{"compound": "Ca4Ru", "space_group": "Ibam, orthorhombic", "method": "r²SCAN+rVV10", "exfoliation energy normalised by in-plane area [meV Å⁻²]": 52.1, "energy cost per atom of exfoliating a layer [meV atom⁻¹]": 244, "monolayer DOS at EF [per eV per atom]": 0.91, "work function of the layer [eV]": 2.76, "monolayer thickness excluding van der Waals radii [Å]": 4.26}
{"compound": "AmSI", "space_group": "R-3m", "method": "r²SCAN+rVV10", "exfoliation energy normalised by in-plane area [meV Å⁻²]": 13.1, "energy cost per atom of exfoliating a layer [meV atom⁻¹]": 39, "monolayer ionization potential [eV]": 5.69}
{"compound": "Ta2VS6", "space_group": "C2/m", "method": "r²SCAN+rVV10", "exfoliation energy normalised by in-plane area [meV Å⁻²]": 20.1, "energy cost per atom of exfoliating a layer [meV atom⁻¹]": 67, "exfoliation energy relative to a lower-energy bulk stacking [meV Å⁻²]": 21.9, "monolayer DOS at EF [per eV per atom]": 0.31, "work function of the layer [eV]": 5.64}
{"compound": "Cu2SnCl6", "space_group": "R-3", "method": "r²SCAN+rVV10", "exfoliation energy normalised by in-plane area [meV Å⁻²]": 16.3, "energy cost per atom of exfoliating a layer [meV atom⁻¹]": 62, "monolayer ionization potential [eV]": 6.01, "1L electron affinity [eV]": 4.96}
{"compound": "RhPoCl", "space_group": "C2/m, monoclinic", "method": "r²SCAN+rVV10", "exfoliation energy normalised by in-plane area [meV Å⁻²]": 21.6, "energy cost per atom of exfoliating a layer [meV atom⁻¹]": 91, "monolayer ionization potential [eV]": 5.38, "1L electron affinity [eV]": 3.96}
{"compound": "Co2VS3", "space_group": "P21/m, monoclinic", "method": "r²SCAN+rVV10", "exfoliation energy normalised by in-plane area [meV Å⁻²]": 21.8, "energy cost per atom of exfoliating a layer [meV atom⁻¹]": 65, "monolayer ionization potential [eV]": 5.49, "1L electron affinity [eV]": 5.18, "monolayer thickness excluding van der Waals radii [Å]": 3.07}
{"compound": "BiSbOSe2", "space_group": "P4/nmm, tetragonal", "method": "r²SCAN+rVV10", "exfoliation energy normalised by in-plane area [meV Å⁻²]": 30.7, "energy cost per atom of exfoliating a layer [meV atom⁻¹]": 49, "monolayer ionization potential [eV]": 4.61, "1L electron affinity [eV]": 4.50}
{"compound": "Cd2MnI6", "space_group": "P-31m, trigonal", "method": "r²SCAN+U+rVV10", "exfoliation energy normalised by in-plane area [meV Å⁻²]": 12.6, "energy cost per atom of exfoliating a layer [meV atom⁻¹]": 65, "monolayer ionization potential [eV]": 6.49}
{"compound": "Ta2PdSe4S2", "space_group": "C2/m, monoclinic", "method": "r²SCAN+rVV10", "exfoliation energy normalised by in-plane area [meV Å⁻²]": 21.5, "energy cost per atom of exfoliating a layer [meV atom⁻¹]": 75, "monolayer DOS at EF [per eV per atom]": 0.13, "monolayer band overlap [eV]": 0.26, "work function of the layer [eV]": 5.40}
{"compound": "BaSr3Pd2", "space_group": "C2/m, monoclinic", "method": "r²SCAN+rVV10", "exfoliation energy normalised by in-plane area [meV Å⁻²]": 48.9, "energy cost per atom of exfoliating a layer [meV atom⁻¹]": 238, "monolayer DOS at EF [per eV per atom]": 0.72, "work function of the layer [eV]": 2.83, "monolayer thickness excluding van der Waals radii [Å]": 4.98}
{"compound": "C6H6CaCl2N2O", "space_group": "Pc, monoclinic", "method": "r²SCAN+rVV10", "exfoliation energy normalised by in-plane area [meV Å⁻²]": 30.0, "energy cost per atom of exfoliating a layer [meV atom⁻¹]": 48, "monolayer ionization potential [eV]": 5.83, "1L electron affinity [eV]": 2.59}
{"compound": "Cu2HfTe3", "space_group": "P21/m, monoclinic", "method": "r²SCAN+rVV10", "exfoliation energy normalised by in-plane area [meV Å⁻²]": 18.4, "energy cost per atom of exfoliating a layer [meV atom⁻¹]": 69, "exfoliation energy relative to a lower-energy bulk stacking [meV Å⁻²]": 19.3, "monolayer ionization potential [eV]": 4.36}
{"compound": "MgWO3(TeO3)", "space_group": "R3, rhombohedral", "method": "r²SCAN+rVV10", "exfoliation energy normalised by in-plane area [meV Å⁻²]": 49.1, "energy cost per atom of exfoliating a layer [meV atom⁻¹]": 126, "interlayer binding energy without relaxation of the isolated layer [meV Å⁻²]": 74.6, "exfoliation energy relative to a lower-energy bulk stacking [meV Å⁻²]": 63.1}
{"compound": "Te2Se", "space_group": "R3m, rhombohedral", "method": "r²SCAN+rVV10", "exfoliation energy normalised by in-plane area [meV Å⁻²]": 20.6, "energy cost per atom of exfoliating a layer [meV atom⁻¹]": 98, "exfoliation energy relative to a lower-energy bulk stacking [meV Å⁻²]": 22.5, "ΔV_vac across the monolayer [eV]": 0.61}
{"compound": "CdOH", "space_group": "C2/m, monoclinic", "method": "r²SCAN+rVV10", "exfoliation energy normalised by in-plane area [meV Å⁻²]": 27.2, "energy cost per atom of exfoliating a layer [meV atom⁻¹]": 90, "monolayer ionization potential [eV]": 3.48, "1L electron affinity [eV]": 1.85}
{"compound": "YCI", "space_group": "C2/m, monoclinic", "method": "r²SCAN+rVV10", "exfoliation energy normalised by in-plane area [meV Å⁻²]": 15.3, "energy cost per atom of exfoliating a layer [meV atom⁻¹]": 36, "monolayer DOS at EF [per eV per atom]": 0.34, "work function of the layer [eV]": 4.42, "monolayer thickness excluding van der Waals radii [Å]": 6.95}
{"compound": "CrTiS4", "space_group": "P2/m", "method": "r²SCAN+rVV10", "exfoliation energy normalised by in-plane area [meV Å⁻²]": 19.6, "energy cost per atom of exfoliating a layer [meV atom⁻¹]": 63, "exfoliation energy relative to a lower-energy bulk stacking [meV Å⁻²]": 22.9, "monolayer DOS at EF [per eV per atom]": 0.32, "work function of the layer [eV]": 6.43}
{"compound": "Ba2IrCu", "space_group": "R3m, rhombohedral", "method": "r²SCAN+rVV10", "exfoliation energy normalised by in-plane area [meV Å⁻²]": 36.7, "energy cost per atom of exfoliating a layer [meV atom⁻¹]": 151, "monolayer DOS at EF [per eV per atom]": 0.50, "work function of the layer [eV]": 2.81, "net magnetic moment of the monolayer [μB per formula unit]": 0.71}
{"compound": "Sb2Te2Se", "space_group": "R3m", "method": "r²SCAN+rVV10", "exfoliation energy normalised by in-plane area [meV Å⁻²]": 21.5, "energy cost per atom of exfoliating a layer [meV atom⁻¹]": 66, "ΔV_vac across the monolayer [eV]": 0.57, "monolayer thickness excluding van der Waals radii [Å]": 7.26}
{"compound": "AsP", "space_group": "P2/m, monoclinic", "method": "r²SCAN+rVV10", "exfoliation energy normalised by in-plane area [meV Å⁻²]": 23.5, "energy cost per atom of exfoliating a layer [meV atom⁻¹]": 92, "exfoliation energy relative to a lower-energy bulk stacking [meV Å⁻²]": 26.3, "monolayer ionization potential [eV]": 5.08, "1L electron affinity [eV]": 4.00}
{"compound": "MgIn2Te4", "space_group": "R-3m, rhombohedral", "method": "r²SCAN+rVV10", "exfoliation energy normalised by in-plane area [meV Å⁻²]": 14.9, "energy cost per atom of exfoliating a layer [meV atom⁻¹]": 35, "exfoliation energy relative to a lower-energy bulk stacking [meV Å⁻²]": 15.1}
{"compound": "HfTiS6", "space_group": "Pm, monoclinic", "method": "r²SCAN+rVV10", "exfoliation energy normalised by in-plane area [meV Å⁻²]": 21.7, "energy cost per atom of exfoliating a layer [meV atom⁻¹]": 48, "ΔV_vac across the monolayer [eV]": 0.29, "monolayer thickness excluding van der Waals radii [Å]": 5.77}
{"compound": "WO(SO4)2", "space_group": "P21/c, monoclinic", "method": "r²SCAN+rVV10", "exfoliation energy normalised by in-plane area [meV Å⁻²]": 14.8, "energy cost per atom of exfoliating a layer [meV atom⁻¹]": 32, "monolayer ionization potential [eV]": 9.43, "1L electron affinity [eV]": 5.21}
{"compound": "UIBrF", "space_group": "R3m, rhombohedral", "method": "r²SCAN+rVV10", "exfoliation energy normalised by in-plane area [meV Å⁻²]": 12.7, "energy cost per atom of exfoliating a layer [meV atom⁻¹]": 49, "monolayer ionization potential [eV]": 4.65}